Calculated properties

1. cubic BeSe(110)/cubic ZnSe2(110): r²SCAN+rVV10 ideal work of separation (W_sep) 0.46 J/m^2, shortest nearest-neighbor distance across the interface 2.25 Å, interfacial dipole 0.15 eV
2. hexagonal BaAgSb(10-10)/tetragonal ZnF2(100): r²SCAN+rVV10 ideal work of separation (W_sep) 1.36 J/m^2, shortest nearest-neighbor distance across the interface 2.59 Å, interfacial dipole -1.02 eV
3. cubic InSb(100)/cubic SrS(100): r²SCAN+rVV10 ideal work of separation (W_sep) 0.42 J/m^2, shortest nearest-neighbor distance across the interface 2.68 Å, interfacial dipole 1.37 eV
4. cubic LuS(100)/α-BaCu2S2(100): r²SCAN+rVV10 (remark: this method failed a lab check: work of separation) ideal work of separation (W_sep) 1.62 J/m^2